DFT results

compound, system, theory, remark, nuclear quadrupole coupling constant C_Q of ¹⁷O [MHz]
amorphous gallium-zinc oxide (1:1 Ga:Zn), "O atom (bonded to 2 Ga and 1 Zn; 2.29 Å from the defect) at an O vacancy holding one H (charge +1; as H on metal; the missing O was bonded to 1 Ga and 3 Zn; nearest metals Zn at 1.7 Å, Zn at 2.0 Å, Ga at 2.1 Å, Zn at 2.9 Å and Ga at 3.4 Å)", HSE06 on r2SCAN geometries, such values missed their lab check; a learned potential made the glass, 4.94